First-principles data

Crystal & Symmetry & System & Method & Remark & Result \\
\hline
pristine iridium (111) substrate & - & Cl atom (bonded to Al, and to Ir of the surface) of intact adsorbed AlMe2Cl, coverage 0.98 per nm² & PBEsol ΔSCF on r2SCAN+rVV10 geometries & not checked against measurements; partly dissociated, with a bond stretched by over 18% & core-level Cl 2p3/2 binding-energy shift (relative to Cl bonded to Al in gaseous AlMe2Cl, after adding the adsorbate-free surface's work function) -1.20 eV \\
clean Si(001)-2×1 & - & reaction SiH2(g) → SiH2* (addition to dangling bonds; the Si atom bridges the two sites) at neighbouring atoms of two dimers in one row (bare Si and bare Si), 2.36 nm² cell & r2SCAN+rVV10 & not checked against measurements; a state with two lone dangling bonds may have a lower, spin-polarized form; a structure isn't fully relaxed & product energy referenced to the separated reactants -3.68 eV \\
zinc-blende GaAs & F$\bar{4}$3m & Cr$_{Ga}$, charge -1, 4 unpaired electrons, no free-carrier scattering, 1e20 defects/cm³ & HSE06 (partly with r2SCAN force constants) + T-matrix and Boltzmann transport & the same calculation in r2SCAN missed its lab check on dopants that give free carriers; the defect's scattering is probably a little low; leaves out scattering by the defect's spin or reorientation; rough, as its electronic state depends on the k-points & κ$_{ph}$ at room temperature for a 20 nm phonon-boundary scattering length 5.71 W/(m·K); κ$_{ph}$ at room temperature for a 100 nm phonon-boundary scattering length 10.2 W/(m·K); κ$_{ph}$ at room temperature for a 1000 nm phonon-boundary scattering length 14.2 W/(m·K) \\
fcc Co & - & Ta$_{Co}$ & RPBE & this method missed its lab check & isotropic elastic dipole (positive for lattice expansion) 7.1 eV \\